DFT results

Crystal; Case; Functional; Minimum adsorbate–surface C–Rh distance [Å]; C-H bond length of the adsorbed species [Å]
CH3 adsorbed on Rh(111) with an Cl precoverage of 6.0 nm⁻²; surface cell area 1.01 nm²; rev-vdW-DF2; 2.09; 1.10